{"formula": "free-standing (101) slab of tetragonal (P42/nmc) ZrO2 with 6 cation layers", "case": "indexed on a 3.6 × 3.6 × 5.2 Å cell, with 2 H2O taken up on each face, doped with 1 Al for Zr and 1 interstitial H per 45 Å² cell, dopants in the second cation layer", "xc": "PBEsol on r²SCAN+rVV10 geometries", "remark": "the same calculation in r2SCAN+rVV10 missed its lab check; the doped film is only metastable with the dopants in the middle", "E_seg (referenced to the film center, negative if favorable) [eV per Al]": -0.627}
{"formula": "free-standing La2O3 (0001) thin film of 6 cation layers (hexagonal, P-3m1)", "case": "indexed on a 3.9 × 3.9 × 6.1 Å cell, 2×2 cell, bare, doped with 1 Al for La per 53 Å² cell, dopants in the second cation layer", "xc": "r²SCAN+rVV10", "remark": "this method missed its lab check", "E_seg (referenced to the film center, negative if favorable) [eV per Al]": -0.226}
{"formula": "a free-standing (10-10) film of 6 cation layers cut from wurtzite (P63mc) GaN", "case": "2×1 cell, bare, doped with 1 Al for Ga per 33 Å² cell, dopants in the second cation layer", "xc": "PBEsol on r²SCAN+rVV10 geometries", "remark": "the same calculation in r2SCAN+rVV10 missed its lab check", "E_seg (referenced to the film center, negative if favorable) [eV per Al]": 0.004}
{"formula": "m-HfO2 (001) slab in vacuum (P21/c, 6 cation layers)", "case": "2×1 cell, bare, doped with 2 Al for Hf and 1 O vacancy per 53 Å² cell, dopants in the second cation layer", "xc": "r²SCAN on r²SCAN+rVV10 geometries", "remark": "the same calculation in r2SCAN+rVV10 missed its lab check", "E_seg (referenced to the film center, negative if favorable) [eV per Al]": -0.554}
{"formula": "free-standing rutile (P42/mnm) TiO2(110) slab with 6 cation layers", "case": "2×1 cell, bare, doped with 1 Al for Ti and 1 interstitial H per 38 Å² cell, dopants in the second cation layer", "xc": "PBEsol on r²SCAN+rVV10 geometries", "remark": "the same calculation in r2SCAN+rVV10 missed its lab check", "E_seg (referenced to the film center, negative if favorable) [eV per Al]": -0.159}